Simulation summary

interstitial hydrogen in amorphous indium gallium zinc oxide (In:Ga:Zn = 4:2:3), in charge state -1, bonded as H–O(Zn)(In)2 with O–Zn 1.98 Å and O–In 2.23, 2.38 Å, next O 2.15 Å from H; r²SCAN (remark: a learned potential made the glass; this method's wavenumbers just missed their lab check); harmonic O-H stretch wavenumber: 3611 cm-1; O-H bond length: 0.973 Å; Bader charge of H: 0.57 e
interstitial hydrogen in amorphous indium gallium zinc oxide (In:Ga:Zn = 2:1:1), charge state -1, H forms a hydroxyl on an O with three In neighbours (2.19, 2.28, 2.47 Å), nearest other O 2.27 Å from H; r²SCAN (remark: a learned potential made the glass; this method's wavenumbers just missed their lab check); harmonic O-H stretch wavenumber: 3613 cm-1; O-H bond length: 0.974 Å; Bader charge of H: 0.59 e
interstitial hydrogen in amorphous indium gallium zinc oxide (In:Ga:Zn = 2:2:1), q = -1, hydroxyl site: O coordinated by In (2.15 Å), In (2.22 Å), next O 1.79 Å away from H; r²SCAN (remark: a learned potential made the glass; this method's wavenumbers just missed their lab check); harmonic O-H stretch wavenumber: 3411 cm-1; O-H bond length: 0.980 Å; Bader charge of H: 0.61 e
interstitial H in non-crystalline In-Ga oxide of metal ratio In:Ga = 1:5, q = +1, hydroxyl site: O coordinated by Ga (1.91 Å), Ga (1.95 Å), next O 1.77 Å away from H; r²SCAN (remark: a learned potential made the glass; this method's wavenumbers just missed their lab check); harmonic O-H stretch wavenumber: 3187 cm-1; O-H bond length: 0.992 Å; Bader charge of H: 0.62 e
interstitial hydrogen in amorphous indium gallium zinc oxide (In:Ga:Zn = 3:1:2), Q = -1, μ_3-hydroxo, r(Zn–O) = 2.14, 2.23 Å, r(In–O) = 2.22 Å, shortest r(H···O′) = 2.83 Å; r²SCAN (remark: a learned potential made the glass; this method's wavenumbers just missed their lab check); harmonic O-H stretch wavenumber: 3712 cm-1; O-H bond length: 0.965 Å; Bader charge of H: 0.55 e
interstitial H in amorphous In-Ga-Zn oxide (In:Ga:Zn = 3:1:1), charge -1, as a hydroxyl whose O is bonded to In at 2.10 Å, Zn at 2.24 Å, In at 2.28 Å, with the next O 2.01 Å from H; r²SCAN (remark: a learned potential made the glass; this method's wavenumbers just missed their lab check); harmonic O-H stretch wavenumber: 3546 cm-1; O-H bond length: 0.975 Å; Bader charge of H: 0.59 e
interstitial H in non-crystalline In-Ga oxide of metal ratio In:Ga = 1:1, in charge state +1, bonded as H–O(Ga)(In)2 with O–Ga 1.95 Å and O–In 2.09, 2.49 Å, next O 2.23 Å from H; r²SCAN (remark: a learned potential made the glass; this method's wavenumbers just missed their lab check); harmonic O-H stretch wavenumber: 3630 cm-1; O-H bond length: 0.971 Å; Bader charge of H: 0.62 e
interstitial H in non-crystalline In-Zn oxide of metal ratio In:Zn = 2:1, charge -1, H bonded to an O whose neighbours are Zn at 2.00 Å, Zn at 2.08 Å, In at 2.30 Å, next O at 1.93 Å from the H; r²SCAN (remark: a learned potential made the glass; this method's wavenumbers just missed their lab check); harmonic O-H stretch wavenumber: 3497 cm-1; O-H bond length: 0.976 Å; Bader charge of H: 0.57 e